Simulation summary

According to MACE-MPA-0 (machine-learned potential), the (010) surface plane of NbTa<sub>2</sub>CN<sub>2</sub> (Amm2) (film 4.6 angstroms in thickness) has a surface energy σ of 2.76 J m-2.

At the DFT-PBEsol level, the (010) surface plane of In<sub>4</sub>O<sub>3</sub>Te<sub>3</sub> (Cm) (film 6.3 angstroms in thickness) shows a surface energy σ of 0.45 J m-2.

At the DFT-r2SCAN level, the (11-20) surface plane of GaIn<sub>2</sub>PAs<sub>2</sub> (P3m1) (film 8.4 angstroms in thickness) (remark: doubtful: it includes the strain energy of another functional's geometry) shows a surface energy σ of 0.55 J m-2.

At the DFT-PBE level, the (010) surface plane of AlGa<sub>4</sub>InN<sub>6</sub> (Cm) (film 9.8 angstroms in thickness) shows a surface energy σ of 1.53 J m-2.

At the PET-OMAD-S (machine-learned potential) level, the (11-20) surface plane of AuScSi (P-6m2) (film 8.4 angstroms in thickness) shows a surface energy σ of 1.54 J m-2.

According to DFT-PBE, the (010) surface plane of Ga<sub>2</sub>GeSiO<sub>7</sub> (Cm) (film 8.2 angstroms in thickness) (remark: doubtful: it includes the strain energy of another functional's geometry) has a surface energy σ of 0.98 J m-2.

According to PET-OMAD-S (machine-learned potential), the (001) surface of NbIrSi (Pnma) (10.9 Å film) has a surface energy σ of 2.89 J m-2.

At the DFT-PBEsol level, the (110) surface plane of Heusler SnMnNi<sub>2</sub> (film 8.4 angstroms in thickness) shows a surface energy σ of 1.49 J m-2.

According to DFT-PBEsol, the (100) surface plane of Sn<sub>2</sub>Pb<sub>2</sub>Ga (P2/c) (film 6.1 angstroms in thickness) has a surface energy σ of 0.40 J m-2.

According to EAM (force field), the (11-20) surface plane of Cu<sub>2</sub>Au (P-3m1) (film 4.2 angstroms in thickness) has a surface energy σ of 1.68 J m-2.

According to DFT (LDA), the (110) surface plane of MnCo<sub>2</sub>Ti (Fm-3m) (film 4.0 angstroms in thickness) has a surface energy σ of 2.55 J m-2.

According to PET-MAD-S 1.6 (machine-learned potential), the (010) surface plane of brookite titanium dioxide (Pbca) (film 13.8 angstroms in thickness) has a surface energy σ of 1.18 J m-2. When TiO2 (brookite, Pbca) is measured, the mean surface energy is 1 J/m² (calorimetry).

At the revPBE level, the (11-20) surface plane of tungsten phosphide (WP) (P-6m2) (film 6.4 angstroms in thickness) (remark: doubtful: it includes the strain energy of another functional's geometry) shows a surface energy σ of 2.22 J m-2.

According to DFT-PBE, the (001) surface plane of MoPt2-type Pt<sub>2</sub>V (film 16.8 angstroms in thickness) has a surface energy σ of 2.20 J m-2.

At the DFT-r2SCAN level, the (110) surface plane of BiPtHf (I4mm) (film 12.1 angstroms in thickness) (remark: doubtful: it includes the strain energy of another functional's geometry) shows a surface energy σ of 1.04 J m-2.

At the DFT-PBEsol level, the (100) surface plane of ordered W<sub>0.5</sub>Mo<sub>0.5</sub>Si<sub>2</sub> (Cmmm) (film 6.8 angstroms in thickness) (remark: doubtful: it includes the strain energy of another functional's geometry) shows a surface energy σ of 2.50 J m-2.